According to LAK on r2SCAN geometries, an O atom (bonded to 1 In, 1 Ga and 1 Zn; to 1 In, 1 Ga and 2 Zn without the defect; 2.54 Å from the defect) at an O vacancy holding one H (charge +1; as H on metal; the missing O was bonded to 2 In and 1 Ga; nearest metals In at 2.0 Å, In at 2.2 Å, Ga at 2.9 Å, Ga at 3.1 Å and Zn at 3.2 Å) in low-density amorphous InGaZnO₄ (5.53 g/cm³) (remark: such values missed their lab check; a learned potential made the glass) has a NQCC C_Q for ¹⁷O of 4.73 MHz.